Calculated properties

1. Zn₆Be₄Se₃STe₆ (space group Pm): DFT-PBEsol (remark: doubtful: it includes the strain energy of another functional's geometry) ΔE_mix vs. Cm Be₂Zn₃Se₂Te₃ and Cm Be₂Zn₃S₂Te₃ 4.842 meV per atom